First-principles data

| Compound | Space group | Case | Theory | Remark | Result |
|---|---|---|---|---|---|
| cubic V2MoFe | Fm-3m, #225 | (110) face, 8.3-Å-thick slab | mTASK | - | electron work function 4.23 eV |
| In8Te2Se3S3 | - | neutral selenium-on-indium antisite defect (site 7 of 8) in a sheet, 32-atom supercell | HSE06 | doubtful: the cell, or its vacuum, may be too small for this result | valence band maximum below the vacuum level 5.68 eV |
| eta-Fe5Si3 | - | antimony at the iron position (15-fold site), 1/20 substitution | LDA | doubtful | net spin magnetisation per cell 24.62 μ_B |
| monoclinic Ge2Si3C2 | Cm, #8 | neutral missing carbon atom (site 2 of 4), 42-atom supercell, elemental reference states | PBEsol | - | formation energy -1.07 eV |
| trigonal TaW2MoP4 | P3m1, #156 | bismuth at the tungsten position (site 1 of 2), 1/8 substitution | r²SCAN | - | energy of substitution 5.38 eV |
| rhombohedral Hf2V3Co | R-3m, #166 | neutral missing hafnium atom, 24-atom supercell | r²SCAN | - | density of states within about 0.4 eV of the Fermi energy 1.187 states/eV per atom |
| monoclinic RbCrSnSe4 | Pm, #6 | indium at the tin position, 1/4 substitution | PBEsol | doubtful: the moment doesn't fit the electron count, so bands are partly filled on this k-mesh | computed E_gap (HOMO-LUMO) 0.000 eV |
| tetragonal TaNbCo5Ni | P4/mmm, #123 | iron at the cobalt position (next to 8 Co and 4 Nb), 1/20 substitution | r²SCAN | doubtful: the cells may be in different spin or electronic states, so their differences needn't come from the stated change | energy of substitution -0.79 eV |
| LaTaN2O | Pmc21 | - | PBEsol | without LO-TO splitting | top zone-centre optical mode 910 cm^-1 |
| MgMnC2O6 | R-3 | Cu substituting for Mn, 1 in 4 | PBEsol | - | energy of substitution 2.09 eV |
| orthorhombic TiAl2 | Cmmm, #65 | sodium at the titanium position, 1/12 substitution | HSE06 | - | energy of substitution 2.70 eV |
| tetragonal MgTiPt6 | P4/mmm, #123 | niobium at the titanium position, 1/4 substitution | PET-OMat-S (machine-learned potential) | - | energy of substitution 0.74 eV |